DFT results

Formula & Case & Method & Distance between the calcium and oxygen atoms [angstrom] \\
\hline
gaseous CaO⁺ & doublet, cation of: calcium monoxide & ωB97X-D3(BJ) & 1.992 \\